Computed values

Bh CoPt (P-6m2) by DFT-r2SCAN => magnetization M 1.18 μB/atom; vs expt.: CoPt (tetragonal, P4/mmm): saturation moment per atom 1.18 μB (low temperature)